zinc-blende SiC, Tiᵢ defect
functional: DD-RSH-CAM
remark: a lower state may be missing; this method missed its lab check on levels
emission FWHM at 300 K for hole capture in charge state +2: 0.37 eV